Computed values

When Ge5C3 (P-43m) is calculated with DFT (PBEsol) (remark: doubtful: it includes the strain energy of another functional's geometry), the mixing energy relative to C and Ge in the Fd-3m structure is 646.6 meV/atom.
We ran LAK on Ge7C (P-43m) (remark: doubtful: it includes the strain energy of another functional's geometry) and found that its mixing energy relative to C and Ge in the Fd-3m structure is 332.0 meV/atom.